DFT results

We ran DFT (r2SCAN) on orthorhombic Sc2GaN3 in Cmc21, orthorhombic and found that its mass per unit volume is 4.41 g/cm^3 and its cohesive energy of the solid is 5.68 eV/atom.
When tetragonal BaIrPH in P4/nmm, tetragonal is calculated with DFT (r2SCAN), the mass per unit volume is 7.84 g/cm^3, the signed distance to the hull of all other phases (positive above) is 78 meV per atom and the DOS(EF) is 0.33 per eV per atom.
We ran DFT (r2SCAN) on trigonal Li8Co2O7 in P-31m, trigonal (no spin) and found that its mass per unit volume is 3.20 g/cm^3 and its cohesive energy of the solid is 4.14 eV/atom.
When tetragonal LaFe2As2 in I4/mmm, tetragonal is calculated with DFT (r2SCAN), the mass per unit volume is 7.03 g/cm^3, the signed distance to the hull of all other phases (positive above) is 53 meV per atom, the cohesive energy of the solid is 4.52 eV/atom and the DOS(EF) is 0.33 per eV per atom.